Calculations on the (110) face of intermetallic MgMnAu2 (P4/mmm) (4.5 Å thin film) with hybrid DFT (HSE06) yield a computed band gap of 0.00 eV.
With HSEsol, we obtain for intermetallic Ti2CoIn (C2/m) a computed band gap of 0.00 eV.
Calculations on Ga2AgAsTe2 (I-4m2) with vdW-DF2 yield a computed band gap of 0.00 eV.
Calculations on the (010) face of magnesium gallium germanide (Mg2GaGe) (P21/m) (6.0 Å thin film) with hybrid DFT (HSE06) yield a computed band gap of 0.00 eV.